Computed values

At the r²SCAN level, Ga$_5$N$_4$P (I-4m2) ((001) biaxial strain, ε = +1%) shows a cell length a of 3.368 Å, a c-axis length of 22.97 Å, a crystal density of 5.551 g/cm3, an avg. NN distance r$_{NN}$ of 2.016 Å, a minimum distance from P to its nearest neighbors of 2.257 Å and a longest P–neighbour distance in the first coordination sphere of 2.257 Å.
At the GGA-PBEsol level, ordered Ga$_{0.5}$Al$_{0.5}$P (P3m1) ((0001) biaxial strain, ε = -2%) shows a cell length a of 3.769 Å, a c-axis length of 6.393 Å, a crystal density of 3.349 g/cm3, an avg. NN distance r$_{NN}$ of 2.330 Å, a minimum distance from Ga to its nearest neighbors of 2.329 Å and a longest Ga–neighbour distance in the first coordination sphere of 2.355 Å.
According to r²SCAN, Cd$_2$PbRb$_2$Se$_4$ (C2/m) (under 2 GPa pressure) has a cell length a of 16.25 Å, a lattice parameter b of 4.332 Å, a c-axis length of 8.022 Å, a crystal density of 5.730 g/cm3, an avg. NN distance r$_{NN}$ of 2.845 Å and a minimum distance from Cd to its nearest neighbors of 2.570 Å.
At the r²SCAN level, Sc$_2$GeN (P6$_3$/mmc) shows a cell length a of 3.249 Å, a c-axis length of 13.49 Å, a crystal density of 4.754 g/cm3 and an avg. NN distance r$_{NN}$ of 2.392 Å.
According to r²SCAN, SrPb$_4$Te$_5$ (R-3m) ((0001) biaxial strain, ε = +1.6%) has a cell length a of 4.724 Å, a c-axis length of 56.09 Å, a crystal density of 7.143 g/cm3, an avg. NN distance r$_{NN}$ of 3.301 Å, a minimum distance from Sr to its nearest neighbors of 3.351 Å and a longest Sr–neighbour distance in the first coordination sphere of 3.351 Å.
According to r²SCAN, CuLi$_7$ (C2/m) (remark: doubtful) has a cell length a of 10.07 Å.
According to r²SCAN, GaPt$_2$Sc$_3$ (Immm) has a cell length a of 3.554 Å, a lattice parameter b of 4.323 Å, a c-axis length of 14.68 Å, a crystal density of 8.759 g/cm3, an avg. NN distance r$_{NN}$ of 2.721 Å and a minimum distance from Ga to its nearest neighbors of 2.798 Å.
At the HSE06+D3 level, CTe$_2$ (Pbcn) (under 2 GPa pressure) shows a cell length a of 6.114 Å, a lattice parameter b of 7.878 Å, a c-axis length of 7.326 Å, a crystal density of 5.030 g/cm3, an avg. NN distance r$_{NN}$ of 1.896 Å and an average distance from the Te site to the atoms in its nearest-neighbour shell of 1.896 Å.
Measurements on unstrained Cr3Ge (cubic, Pm-3n) find a density of 7.28 g/cm³. At the GGA-PBEsol level, Cr$_3$Ge (Fm-3m) ((111) biaxial strain, ε = -1%) shows a cell length a of 5.731 Å, a crystal density of 8.068 g/cm3, an avg. NN distance r$_{NN}$ of 2.471 Å, a minimum distance from Ge to its nearest neighbors of 2.474 Å, a longest Ge–neighbour distance in the first coordination sphere of 2.503 Å and an ε$_⊥$ (normal to the (111) plane) of 0.717 %.
According to r²SCAN, NbHfSrNaO$_6$ (F-43m) has a cell length a of 8.063 Å, a crystal density of 6.058 g/cm3 and an avg. NN distance r$_{NN}$ of 2.160 Å.
According to r²SCAN, Al$_2$GaIn$_3$N$_6$ (Pm) (Pm configuration, 50% heteroatomic pairs) has a cell length a of 5.793 Å, a lattice parameter b of 3.309 Å, a c-axis length of 8.119 Å, a crystal density of 5.891 g/cm3 and an avg. NN distance r$_{NN}$ of 1.965 Å.
According to GGA-PBEsol, Sc$_3$Y$_3$P$_2$As$_3$Sb (Cm) has a cell length a of 17.21 Å, a lattice parameter b of 3.955 Å, a c-axis length of 7.962 Å, a crystal density of 5.094 g/cm3, an avg. NN distance r$_{NN}$ of 2.723 Å and a conventional unit cell angle β of 103.0 °.
At the HSE level, GaScRbF$_7$ (Amm2) (+1.2% uniaxial strain parallel to [001]) shows a cell length a of 3.977 Å, a lattice parameter b of 6.353 Å, a c-axis length of 10.89 Å, a crystal density of 4.022 g/cm3, an avg. NN distance r$_{NN}$ of 2.075 Å and a minimum distance from Rb to its nearest neighbors of 2.830 Å.
At the GGA-PBE level, Zn$_8$Fe$_4$Lu (Fmm2) shows a cell length a of 5.053 Å, a lattice parameter b of 12.23 Å and a c-axis length of 12.28 Å.
According to r²SCAN, MnCdSi (P4/nmm) has a cell length a of 3.889 Å, a c-axis length of 6.375 Å, a crystal density of 6.733 g/cm3 and an avg. NN distance r$_{NN}$ of 2.531 Å.
According to GGA-PBEsol, InRhU (P-62m) has a cell length a of 7.120 Å, a c-axis length of 4.110 Å, a crystal density of 12.58 g/cm3, an avg. NN distance r$_{NN}$ of 2.797 Å, a minimum distance from U to its nearest neighbors of 2.964 Å and a longest U–neighbour distance in the first coordination sphere of 3.310 Å.